Computed values

PdCu₅ in P6̄2m by BEEF-vdW => mean density of states in a window of roughly ±0.2 eV centred on EF 0.345 states/eV per atom
MnGaGe in P4/nmm, [100] axis strained uniaxially by -2.4% by MACE-MPA-0 (machine-learned potential) (remark: without LO-TO splitting) => ω_max(Γ) 215 cm^-1